With r2SCAN ΔSCF on r2SCAN+rVV10 geometries, we obtain for a Mg atom (bonded to 3 O of the surface) of the adsorbed product of the step O-H* + O-Mg(C5H5)* → (O)2Mg* + CpH (earlier: MgCp2 binds at O-H and loses Cp as CpH) on hydroxylated MgO(111), with 13.1 bridging OH per nm² (coverage 1.09 per nm²) (remark: not checked against measurements; the product may have lower forms) a core-level Mg 2p3/2 binding-energy shift (relative to Mg bonded to 10 C in gaseous MgCp2) of -3.44 eV, an initial-state part of the Mg 2p3/2 shift (relative to Mg bonded to 10 C in gaseous MgCp2) of -2.92 eV and a final-state (screening) part of the Mg 2p3/2 shift (relative to Mg bonded to 10 C in gaseous MgCp2) of -0.52 eV.